Formula; Symmetry; System; Theory; Result
InV2; I4/mmm, no. 139; -; PET-OMat-S (machine-learned potential); lowest zone-center optical phonon frequency (negative if imaginary) 151.5 1/cm
tetragonal zircon bismuth vanadate; -; +0.75% (001) biaxial strain; PET-OMAD-S (machine-learned potential); lowest zone-center optical phonon frequency (negative if imaginary) 71.46 1/cm
As2EuMg2; P-3m1, no. 164; -0.5% (0001) biaxial strain; PBEsol; lowest zone-center optical phonon frequency (negative if imaginary) 104.9 1/cm
Ge4O9Zn; C2, no. 5; -; PBEsol; "lowest zone-center optical phonon frequency (negative if imaginary) -78.44 1/cm; ε_∞ (isotropic average) 3.989; n_∞ (orientational average) 1.997"
BeCd2Te5Zn2; Imm2, no. 44; -; PBEsol; lowest zone-center optical phonon frequency (negative if imaginary) 31.64 1/cm
NO2; P-1; at 4 GPa; r2SCAN+D3(BJ); lowest zone-center optical phonon frequency (negative if imaginary) 119.4 1/cm
InGa3As4; Pmm2; -; HISS; lowest zone-center optical phonon frequency (negative if imaginary) 65.83 1/cm
Pb4S3Se2Sn; I4mm, no. 107; -; r2SCAN; lowest zone-center optical phonon frequency (negative if imaginary) -32.61 1/cm
hafnium diselenide; R-3m, no. 166; -; r2SCAN+D3(BJ); lowest zone-center optical phonon frequency (negative if imaginary) 104.7 1/cm
Cd3Hg3S4Se2; P3m1; -; Stillinger-Weber (force field); lowest zone-center optical phonon frequency (negative if imaginary) 29.95 1/cm
MgYPdGa; F-43m; -; BEEF-vdW; lowest zone-center optical phonon frequency (negative if imaginary) 84.11 1/cm
rock-salt CdS; Fm-3m; +4.5% uniaxial strain along [001], other dimensions held; PBEsol+D3(BJ); lowest zone-center optical phonon frequency (negative if imaginary) 53.82 1/cm
AlZr2; I4/mcm, no. 140; under uniaxial strain of +4.5% in the [100] direction; r2SCAN; lowest zone-center optical phonon frequency (negative if imaginary) 73.79 1/cm
CoPdSn4; P4/mmm, no. 123; -; HSE06; lowest zone-center optical phonon frequency (negative if imaginary) 78.21 1/cm
Cd7Sn; Fm-3m, no. 225; at the lattice parameters of Ag7Sn; MACE-MPA-0 (machine-learned potential); lowest zone-center optical phonon frequency (negative if imaginary) 59.03 1/cm
CsHS3; P2_1, no. 4; -; r2SCAN; "lowest zone-center optical phonon frequency (negative if imaginary) 23.82 1/cm; ε_∞ (isotropic average) 3.374; n_∞ (orientational average) 1.837"
Si6TaW2; C222, no. 21; -; PBEsol; "lowest zone-center optical phonon frequency (negative if imaginary) 142.5 1/cm; total EPC strength λ 0.281; electron mean free path at 300 K 8.107 nm"
ReTi2V9; Cmmm, no. 65; +2% (010) biaxial strain; PBEsol; lowest zone-center optical phonon frequency (negative if imaginary) 132.8 1/cm
Au4Ti; I4/m, no. 87; under uniaxial strain of +0.75% in the [100] direction; PBEsol; lowest zone-center optical phonon frequency (negative if imaginary) 71.56 1/cm
Y2ScAlN4; R3m; -; PBEsol; lowest zone-center optical phonon frequency (negative if imaginary) 117.1 1/cm
hafnium ditelluride; R-3m, no. 166; -; r2SCAN+D3(BJ); lowest zone-center optical phonon frequency (negative if imaginary) 17.02 1/cm
PtTi2; I4/mmm, no. 139; -; HISS+SOC; lowest zone-center optical phonon frequency (negative if imaginary) 149.1 1/cm
Ba4SeTe3; Pmmm; -2.4% biaxial strain in the (001) plane, other dimensions held; PBEsol; "lowest zone-center optical phonon frequency (negative if imaginary) 37.38 1/cm; ε_∞ (isotropic average) 6.351; n_∞ (orientational average) 2.520"
Au2NbV; P4/mmm, no. 123; +1.5% (110) biaxial strain, out-of-plane dimension fixed; PET-OMat-S (machine-learned potential); lowest zone-center optical phonon frequency (negative if imaginary) 57.66 1/cm
Cd5S4Se2Sn; P-3m1, no. 164; -; r2SCAN; lowest zone-center optical phonon frequency (negative if imaginary) 36.95 1/cm
LiAgGa2Te4; I-4; +3.6% uniaxial strain along [110], other dimensions held; r2SCAN; lowest zone-center optical phonon frequency (negative if imaginary) 38.75 1/cm
Ta5W; P-3m1; at 8 GPa; HSE06; lowest zone-center optical phonon frequency (negative if imaginary) 112.0 1/cm
ordered NaGaS1.5Se0.5; P3m1, no. 156; under 3 GPa; HSE06+D3(BJ); lowest zone-center optical phonon frequency (negative if imaginary) -31.56 1/cm
Ni2Si2Sr; I4/mmm, no. 139; -1.2% (001) biaxial strain; HSE06; lowest zone-center optical phonon frequency (negative if imaginary) 107.8 1/cm
HfLuNO2; I2_12_12_1, no. 24; -; MACE-MPA-0 (machine-learned potential); lowest zone-center optical phonon frequency (negative if imaginary) 39.05 1/cm
ordered Hf0.5Ti0.5SeTe; P3m1, no. 156; +2% (0001) biaxial strain; rVV10; lowest zone-center optical phonon frequency (negative if imaginary) 22.41 1/cm
BaCdPt4; F-43m, no. 216; +2% (001) biaxial strain; LDA; lowest zone-center optical phonon frequency (negative if imaginary) 61.19 1/cm